First-principles data

hexagonal TaPbS₂ (P6₃/mmc, #194) | LDA (remark: doubtful) | density of states within about 0.4 eV of the Fermi level 0.322 states/eV per atom
InP, (110) film, about 8 Å thick | PBE+D4 | computed band gap 1.33 eV